First-principles data

When N-site P (P_N) in β-Si3N4 (charge 0, on the N site with 3 Si at 1.73 to 1.74 Å, atom: Si with 3 N at 1.72 to 1.74 Å and 1 P at 2.10 Å, 2.1 Å from the defect) is calculated with r2SCAN meta-GGA, the net Bader charge on Si in the ground state is 2.91 e and the Si Bader charge variation ΔQ with respect to the perfect lattice is -0.17 e.
When the surface step AlH2(acac)* → AlH2* + acac* on the Mo(110) surface (acac: acetylacetonate) is calculated with r2SCAN+rVV10//rev-vdW-DF2 (remark: this method puts whole depositions too far uphill), the surface reaction energy ΔE, each adsorbate in its own cell is 0.17 eV.
We ran rev-vdW-DF2 on the reaction CH2OH* → HCHO* + H* on Al-terminated Al3Ti(110) (remark: not checked against measurements) and found that its surface reaction energy ΔE, each adsorbate in its own cell is -0.39 eV.
When the gas-phase reaction TiF4(thf) → TiF4 + THF (thf: tetrahydrofuran) is calculated with PBE0-D3(BJ), the R(Ti-O_LG) in the reactant, LG = leaving group is 2.222 Å, the overall Wiberg-Mayer bond order between the leaving ligand and the rest of the complex is 0.24, the relaxed force constant of the breaking bond is 69 N/m, the Bader charge of the leaving ligand in the reactant is 0.08 e and the unrelaxed electronic dissociation energy is 106 kJ/mol.
When an O atom (bonded to 1 In, 1 Ga and 2 Zn; 2.87 Å from the defect) at an O vacancy (charge 0; the missing O was bonded to 1 In, 2 Ga and 1 Zn; nearest metals Ga at 1.6 Å, In at 2.1 Å, Ga at 2.2 Å, Zn at 2.5 Å and Ga at 2.9 Å) in low-density amorphous InGaZnO4 (4.75 g/cm³) is calculated with r2SCAN meta-GGA (remark: not checked against measurements; a learned potential made the glass; with the core hole its sign may differ), the O 1s binding energy shift in the initial-state approximation, relative to the O mean in the pristine film is 0.53 eV and the defect-induced initial-state shift in the O 1s binding energy of the same atom is -0.18 eV.
When a C atom (in C2H5Ga; bonded to 2 H, C and Ga) of the adsorbed product of the step O-H* + O-GaEt2* → (O)2GaEt* + C2H6 (earlier: GaEt3 binds at O-H and loses Et as C2H6) on a-SiO2 functionalized with OH at 4.1 groups/nm² (coverage 0.69 per nm²) is calculated with PBEsol ΔSCF on r2SCAN+rVV10 geometries (remark: not checked against measurements; one small patch, and a learned potential made the glass; the surface is metastable, as it has a lower form; the product may have lower forms), the core-level C 1s binding-energy shift (relative to C bonded to 2 H, C and Ga in gaseous GaEt3) is 0.98 eV.
We ran rev-vdW-DF2 on *CH3CH2CH2 → *CH3CH2CH + *H on Al3Ta(110) (Al-terminated) (remark: not checked against measurements) and found that its surface reaction energy ΔE, each adsorbate in its own cell is 0.58 eV.
We ran r2SCAN meta-GGA on an extra Mo atom in amorphous Si2N2O (charge +1, mean over cells) (remark: a learned potential made the glass; an electronic state is unsure) and found that its Bader charge of molybdenum (Mo) at the saddle point of the diffusion hop is 0.90 e, its total magnetic moment at the transition state of migration is 3 Bohr magnetons, its shortest interatomic distance to Mo at the migration transition state is 2.14 Å and its host strain energy at the saddle point of the hop is 1.99 eV.
We ran r2SCAN+rVV10 on Ga single atom on free-standing 1H-phase MoS2 monolayer with one Nb dopant occupying one Mo site (remark: not checked against measurements) and found that its through-sheet diffusion barrier from where the atom lands is 6.16 eV.
When the reaction Si-O + HCl → Si-Cl + H-O of one molecule with one Si-O bond in fluorosilicate glass (SiOF) with 7% F (modelled as Si36F8O68) (at one 1.62 Å bond picked for a low product, with the attacked Si bonded to 1 F and 3 O, and the leaving O to 2 Si at an angle of 135° to the bond) is calculated with r2SCAN+rVV10 (remark: the glass is a bond-switching model), the ZPVE contribution to the reactant-complex energy (w.r.t. the infinitely separated molecule and glass) is 0.03 eV, the ZPE of the transition state minus that of the free gas and the empty glass is 0.01 eV and the zero-point energy correction to the reaction energy (relative to the free gas and the empty glass) is 0.14 eV.
We ran r2SCAN+rVV10//rev-vdW-DF2 on the reaction H2* → 2 H* on Si-terminated tetragonal MoSi2(112) precovered with 3.2 CH per nm² (1.24 nm² cell) (remark: not checked against measurements) and found that its surface reaction energy ΔE, each adsorbate in its own cell is -1.49 eV.
When the reaction Mg* + Cl* + HI(g) → MgI* + HCl(g) at a top Mg atom (originally bonded to 5 Cl) on MgCl2(10-14) (1.56 nm² cell) is calculated with RPBE//r2SCAN+rVV10 (remark: not checked against measurements), the energy of reaction for ligand uptake is 0.24 eV.